Calculated properties

The reaction O-[C3H9Si]* + MoF6 → O-MoF5* + [C3H9Si]F at a full inhibitor layer of (dimethylamino)trimethylsilane (bound by SiMe3(NMe2) + H* → SiC3H9* + C2H7N; 2.8 per nm²) on amorphous SiO2 with 4.1 OH/nm² (cell footprint 1.45 nm², gas pressure set to 10 Pa) was studied in transition-state theory on optB88-vdW//r2SCAN+rVV10 (remark: not checked against measurements; one patch of a glass that a learned potential made; the slab has a lower form; with estimated vibrations), where its Ea(from adsorbed state, 400 °C) in the Arrhenius rate law equals 1.85 eV, its lg(k/s⁻¹) for the reaction starting from the adsorbed state, 400 °C equals -1.5, its log10(k_rev/s⁻¹) at 400 °C equals -1.6 and its log10 of the reaction probability per surface collision at 400 °C equals -14.6.